Calculated properties

According to DD-PBE0 on HSE06 geometries, a Sr-on-Hf substitution complexed with a Ta-on-Hf substitution (Sr_Hf–Ta_Hf) in monoclinic hafnium dioxide (charge 0, spin 1/2, about C1 symmetry, nucleus: Hf with 7 O at 2.02 to 2.46 Å, 2.03 Å from the atom with the most spin) has an integrated spin magnetization in the atom's Voronoi volume of -0.015 electrons.